First-principles data

At the DFT (PBEsol) level, 6 Nb atoms clustered on an α-cristobalite SiO2(101) surface having 4.9 single surface hydroxyls (one OH per Si) per nm² (not reacted with the substrate) (remark: the same calculation in r2SCAN+rVV10 missed its lab check; rests on an intact structure that is metastable against reacting with the surface; the flat form isn't level) shows a heaped or upright minus flat-lying energy difference of -2.62 eV.